Computed values

According to LAK on r2SCAN geometries, a Ga atom (bonded to 4 O; 3.98 Å from the defect) at interstitial H (charge -1; as H on metal; nearest metals Ga at 1.6 Å, Ga at 2.0 Å, Ga at 3.1 Å, Ga at 3.6 Å and Ga at 3.6 Å) in glassy Ga2O3 (remark: such values missed their lab check; a learned potential made the glass; usually not the lowest form at this charge) has a gallium-71 quadrupolar coupling C_Q of -11.6 MHz. According to LAK on r2SCAN geometries, a Ga atom (bonded to 5 O; 3.47 Å from the defect) at an O vacancy holding one H (charge -1; as H on metal; the missing O was bonded to 2 In and 2 Ga; nearest metals Ga at 2.3 Å, In at 2.3 Å, Ga at 2.5 Å, In at 2.7 Å and Ga at 2.8 Å) in indium gallium oxide (amorphous, 1 In per 1 Ga) (remark: such values missed their lab check; a learned potential made the glass; it may ionize in a larger cell; metals trap two of the electrons, and in HSE06 such forms are almost never as stable as charge +1) has a gallium-71 quadrupolar coupling C_Q of -8.5 MHz. According to LAK on r2SCAN geometries, a Ga atom (bonded to 4 O; 2.50 Å from the defect) at interstitial H (charge -1; as a hydroxyl; nearest metals Ga at 2.5 Å, Ga at 2.6 Å, In at 2.7 Å, In at 3.2 Å and Ga at 3.2 Å) in indium gallium oxide (amorphous, 1 In per 2 Ga) (remark: such values missed their lab check; a learned potential made the glass; metals trap two of the electrons, and in HSE06 such forms are almost never as stable as charge +1) has a gallium-71 quadrupolar coupling C_Q of -18.3 MHz. According to LAK on r2SCAN geometries, a Ga atom (bonded to 5 O; to 4 O without the defect; 2.68 Å from the defect) at interstitial H (charge -1; as a hydroxyl; nearest metals Zn at 2.5 Å, Zn at 2.6 Å, Ga at 2.7 Å, Zn at 2.7 Å and Ga at 2.7 Å) in gallium zinc oxide (amorphous, 1 Ga per 2 Zn) (remark: such values missed their lab check; a learned potential made the glass; metals trap two of the electrons, and in HSE06 such forms are almost never as stable as charge +1; includes a lasting rearrangement of the glass) has a gallium-71 quadrupolar coupling C_Q of 11.1 MHz. According to r2SCAN meta-GGA, a Ga atom (bonded to 5 O; to 4 O without the defect; 3.55 Å from the defect) at interstitial H (charge -1; as a hydroxyl; nearest metals Ga at 2.4 Å, Ga at 2.5 Å, Ga at 2.6 Å, Ga at 3.0 Å and In at 3.1 Å) in non-crystalline In–Ga–Zn oxide with [In]:[Ga]:[Zn] = 1:4:1 (remark: such values missed their lab check; a learned potential made the glass; metals trap two of the electrons, and in HSE06 such forms are almost never as stable as charge +1) has a gallium-71 quadrupolar coupling C_Q of 14.7 MHz and a quadrupolar asymmetry parameter η_Q of 0.17. According to HSE06 on r2SCAN geometries, a Ga atom (bonded to 4 O at 1.81 to 1.91 Å) in amorphous Ga-Zn oxide (Ga:Zn = 1:1) (defect-free, quenched sample 7) (remark: such values missed their lab check; a learned potential made the glass) has a gallium-71 quadrupolar coupling C_Q of 16.5 MHz. At the LAK on r2SCAN geometries level, a Ga atom (bonded to 5 O; 2.40 Å from the defect) at interstitial H (charge +1; as a hydroxyl; nearest metals Ga at 2.4 Å, Zn at 2.5 Å, Ga at 2.6 Å, Ga at 3.0 Å and Ga at 3.1 Å) in amorphous Ga-Zn oxide (Ga:Zn = 2:1) (remark: such values missed their lab check; a learned potential made the glass) shows a gallium-71 quadrupolar coupling C_Q of -19.0 MHz. According to HSE06 on r2SCAN geometries, a Ga atom (bonded to 4 O; 1.65 Å from the defect) at an O vacancy (charge +2; the missing O was bonded to 2 Ga and 1 Zn; nearest metals Ga at 1.6 Å, Ga at 2.4 Å, Zn at 2.8 Å, Ga at 3.4 Å and Ga at 3.6 Å) in gallium zinc oxide (amorphous, 5 Ga per 1 Zn) (remark: such values missed their lab check; a learned potential made the glass) has a gallium-71 quadrupolar coupling C_Q of -10.6 MHz. At the LAK on r2SCAN geometries level, a Ga atom (bonded to 4 O; 3.10 Å from the defect) at an O vacancy (charge +2; the missing O was bonded to 2 Ga; nearest metals Ga at 1.6 Å, Ga at 2.7 Å, Zn at 2.8 Å, Ga at 3.1 Å and In at 3.5 Å) in non-crystalline In–Ga–Zn oxide with [In]:[Ga]:[Zn] = 1:3:2 (remark: such values missed their lab check; a learned potential made the glass; includes a lasting rearrangement of the glass; the sign means little, as η is near 1) shows a gallium-71 quadrupolar coupling C_Q of -12.5 MHz. According to r2SCAN meta-GGA, a Ga atom (bonded to 5 O at 1.82 to 2.12 Å) in amorphous In-Ga oxide (In:Ga = 3:1) (defect-free, quenched sample 7) (remark: such values missed their lab check; a learned potential made the glass) has a gallium-71 quadrupolar coupling C_Q of 21.0 MHz and a quadrupolar asymmetry parameter η_Q of 0.68. According to LAK on r2SCAN geometries, a Ga atom (bonded to 4 O; 3.84 Å from the defect) at an O vacancy with one H 3.6 Å away (charge -1; as H on metal; the missing O was bonded to 2 In and 2 Zn; the metals nearest to the vacant site are In at 1.8 Å, In at 2.1 Å, Zn at 2.3 Å, Zn at 2.4 Å and In at 3.5 Å) in non-crystalline In–Ga–Zn oxide with [In]:[Ga]:[Zn] = 1:1:4 (remark: such values missed their lab check; a learned potential made the glass; it may ionize in a larger cell; metals trap two of the electrons, and in HSE06 such forms are almost never as stable as charge +1) has a gallium-71 quadrupolar coupling C_Q of 18.1 MHz. At the HSE06 on r2SCAN geometries level, a Ga atom (bonded to 4 O; 3.80 Å from the defect) at an O vacancy (charge +2; the missing O was bonded to 4 In; nearest metals In at 2.0 Å, In at 2.3 Å, In at 2.3 Å, In at 2.4 Å and Ga at 3.8 Å) in non-crystalline In–Ga–Zn oxide with [In]:[Ga]:[Zn] = 2:3:1 (remark: such values missed their lab check; a learned potential made the glass; includes a lasting rearrangement of the glass) shows a gallium-71 quadrupolar coupling C_Q of -11.0 MHz. At the r2SCAN meta-GGA level, a Ga atom (with a share of the trapped electrons; neighbours O at 1.89, 1.89 and 1.94 Å; nearest metal Ga at 2.49 Å; 4.55 Å from the defect) at an O vacancy holding one H (charge -1; as H on metal; the missing O was bonded to 3 Ga; nearest metals Ga at 1.6 Å, Ga at 1.8 Å, Ga at 2.5 Å, Ga at 3.4 Å and Ga at 3.6 Å) in indium gallium oxide (amorphous, 1 In per 5 Ga) (remark: such values missed their lab check; a learned potential made the glass; metals trap two of the electrons, and in HSE06 such forms are almost never as stable as charge +1) shows a gallium-71 quadrupolar coupling C_Q of 15.7 MHz and a quadrupolar asymmetry parameter η_Q of 0.58. According to HSE06 on r2SCAN geometries, a Ga atom (bonded to 4 O at 1.81 to 1.89 Å) in non-crystalline In–Ga–Zn oxide with [In]:[Ga]:[Zn] = 3:2:1 (sample 7, generated by quenching, no defect introduced) (remark: such values missed their lab check; a learned potential made the glass) has a gallium-71 quadrupolar coupling C_Q of -19.5 MHz. At the HSE06 on r2SCAN geometries level, a Ga atom (bonded to 4 O at 1.83 to 1.88 Å) in non-crystalline In–Ga–Zn oxide with [In]:[Ga]:[Zn] = 1:2:1 (sample 5, generated by quenching, no defect introduced) (remark: such values missed their lab check; a learned potential made the glass) shows a gallium-71 quadrupolar coupling C_Q of 18.0 MHz. At the r2SCAN meta-GGA level, a Ga atom (bonded to 4 O; to 5 O without the defect; 2.48 Å from the defect) at an O vacancy (charge 0; the missing O was bonded to 1 In, 1 Ga and 2 Zn; nearest metals Zn at 1.8 Å, In at 1.9 Å, Zn at 1.9 Å, Ga at 2.5 Å and Zn at 3.4 Å) in amorphous In-Ga-Zn oxide (In:Ga:Zn = 1:1:2) (remark: such values missed their lab check; a learned potential made the glass) shows a gallium-71 quadrupolar coupling C_Q of -18.5 MHz and a quadrupolar asymmetry parameter η_Q of 0.75.